[r2SCAN] hexagonal yttrium iridium aluminum germanide (Y3IrAl3Ge2) (P-62m, no. 189): calculated Eg (with SOC) = 0.00 eV
[r2SCAN] tetragonal Fe3CoPt12 intermetallic (P4/mmm, no. 123): calculated Eg (with SOC) = 0.00 eV
[r2SCAN] orthorhombic scandium platinum oxide (Sc3PtO) (Cmcm, no. 63): calculated Eg (with SOC) = 0.00 eV
[r2SCAN] monoclinic Sr2Pt6SiSb (C2/m, no. 12): calculated Eg (with SOC) = 0.00 eV
[r2SCAN] hexagonal BaPt4Zn6 intermetallic (P-6m2, no. 187): calculated Eg (with SOC) = 0.00 eV
[HSE06] Hg5Se4S (R3m): calculated Eg (with SOC) = 0.00 eV
[HSE06] monoclinic Ag3TeSe2 (P2_1/m, no. 11): calculated Eg (with SOC) = 0.00 eV
[HSE06] Tl4Nd3TmS8 (R-3m) (remark: 4f levels left out): calculated Eg (with SOC) = 2.01 eV